First-principles data

We ran PET-MAD-S 1.6 (machine-learned potential) on Fr$_{2}$NaLiTe$_{2}$ (P-4m2, No. 115) and found that its ΔE$_{f}$ is -1.16 eV atom⁻¹.
When Sb₄SSeTe₄ (Cm, no. 8) is calculated with PET-MAD-S 1.6+D3(BJ) (machine-learned potential) (remark: without LO-TO splitting), the highest phonon wavenumber at q = 0 (without LO–TO splitting) is 229 cm^-1.